{"formula": "Na3In3GeI8", "sg": "R-3m", "xc": "r²SCAN+rVV10", "ΔE_hull [meV atom⁻¹]": 88, "E_coh per atom [eV atom⁻¹]": 2.61, "density [g/cm^3]": 4.33, "energy of formation including the spin-orbit interaction [eV atom⁻¹]": -0.793}
{"formula": "Rb6OsF12", "sg": "#148", "xc": "r²SCAN", "magnetization M [μB per atom]": 0.21}
{"formula": "Na3Th(CO3)4", "sg": "#155", "xc": "r²SCAN", "net spin moment with SOC [μB per formula unit]": 1.00}
{"formula": "K2Cd(SeCN)4·2H2O", "sg": "#15", "xc": "r²SCAN+rVV10", "n(Se 4p) per atom summed over filled states": 4.3, "occupied Se 4p band centre relative to the VBM [eV]": -1.96}
{"formula": "Na6Pb3P4S16", "sg": "#160", "xc": "r²SCAN shifted to the HSE06 gap", "direct absorption edge (α = 1 μm⁻¹) [eV]": 3.50, "calculated absorption onset relative to the band gap [eV]": 0.22, "direct absorption edge (α = 10 μm⁻¹) [eV]": 3.89, "coefficient of direct absorption for 589 nm light [per μm]": 0.00, "ideal solar conversion efficiency of a 0.5 micron thick PV cell without phonon-assisted absorption [%]": 1.5}
{"formula": "Ti6RhSb2", "sg": "#189", "xc": "r²SCAN", "N(EF) with SOC [per eV per atom]": 0.73}
{"formula": "CaFeTa2N4", "sg": "#63", "xc": "r²SCAN", "partial DOS of Ca 3d states at EF per eV and Ca atom": 0.015, "partial DOS of Fe 3d states at EF per eV and Fe atom": 0.23, "partial DOS of Ta 5d states at EF per eV and Ta atom": 0.15, "partial DOS of N 2p states at EF per eV and N atom": 0.042}
{"formula": "Pt2ZnAl2", "sg": "P-3m1", "xc": "r²SCAN", "reflectivity at 450 nm [%]": 52, "reflectivity at 550 nm [%]": 48, "reflectivity at 633 nm [%]": 46, "reflectivity at 650 nm [%]": 50}
{"formula": "LaRuPO", "sg": "#129", "xc": "r²SCAN", "n(La 5d) per atom summed over filled states": 1.4, "centroid of the occupied La 5d PDOS (EF = 0) [eV]": -4.04, "n(La 4f) per atom summed over filled states": 0.2, "centroid of the occupied La 4f PDOS (EF = 0) [eV]": -3.19, "n(Ru 4d) per atom summed over filled states": 7.5, "centroid of the occupied Ru 4d PDOS (EF = 0) [eV]": -2.71}
{"formula": "CsRhUS3", "sg": "#63", "xc": "r²SCAN+rVV10", "partial DOS of Rh 4d states at EF per eV and Rh atom": 0.63, "partial DOS of U 6d states at EF per eV and U atom": 0.079, "partial DOS of U 5f states at EF per eV and U atom": 1.19, "partial DOS of S 3p states at EF per eV and S atom": 0.081}
{"formula": "SrBi2Te4", "sg": "#63", "xc": "r²SCAN+rVV10 shifted to the HSE06 gap", "a-axis refractive index at 589 nm": 5.70, "refractive index along the b axis at 589 nm": 5.69, "index of refraction along c at a wavelength of 589 nm": 5.59}
{"formula": "YPd9Sn2", "sg": "#123", "xc": "r²SCAN", "ε′(633 nm)": -3.7, "imaginary part of the relative permittivity at 633 nm": 27}